{"compound": "cyclo[C(C(C)(CH2))CHCHCCHCH](ads) + O(ads) → cyclo[C(C(C)(CH))CHCHCCHCH](ads) + OH(ads) on Ru(10-11)", "method": "rev-vdW-DF2", "d(C–H) at the transition state for the bond being cleaved [Å]": 1.46, "transition-state H–O distance for the bond being formed [Å]": 1.32, "ν‡ (magnitude of the imaginary frequency, fixed slab) [cm-1]": 1699, "q_ads(TS), net Bader charge [e]": -2.03, "ΔZPE‡ (forward) [eV]": -0.18}